DFT results

formula; symmetry; system; method; remark; substitution energy [eV]
HfTiN2; P-6m2; W_Ti, 1/9 substitution; PBE; doubtful: it includes the strain energy of another functional's geometry; 2.80
3C-carborundum; F-43m; Ga_Si, 1/16 substitution; PET-OMat-S (machine-learned potential); -; 2.29
W3MoSe3Te5; Pm; As_Se (site 1 of 3), 1/6 substitution; MACE-MPA-0 (machine-learned potential); doubtful: it includes the strain energy of another functional's geometry; 1.39
SnSiO4; Cmmm; In_Sn, 1/4 substitution; vdW-DF-cx; doubtful: it includes the strain energy of another functional's geometry; 1.58
InGaMgO4; R3m; Pb_In, 1/4 substitution; PBEsol; -; 2.24
NbMoSe4; P-6m2; Te_Se (next to 3 Nb), 1/16 substitution; PET-OMat-S (machine-learned potential); doubtful: it includes the strain energy of another functional's geometry; 0.75
HfTi7N4; Amm2; C substituting for N (site 1 of 3), 1 in 8; PET-OMat-S (machine-learned potential); -; 1.94
ZrMo3Te8; Pm; Fe_Mo (site 2 of 3), 1/6 substitution; rVV10; -; 0.82
NbWC; P3m1; Ta substituting for W, 1 in 9; PBEsol; -; -0.82
CSi3; P3m1; P_C (site 1 of 2), 1/8 substitution; LDA; doubtful: it includes the strain energy of another functional's geometry; -0.41
VSi3C4; P3m1; B_C (site 3 of 4), 1/16 substitution; PBEsol; -; 1.27
W4Se5Te3; P3m1; As substituting for Te (site 2 of 3), 1 in 9; PBE+D3(BJ); -; 0.63